Computed values

Within B2GP-PLYP-D3(BJ)//ωB97X-D3(BJ), the gas-phase dissociation InMe(OiPr) → InMe + OiPr (remark: not checked against measurements) is found to have a bond dissociation energy D_0 of 1.96 eV.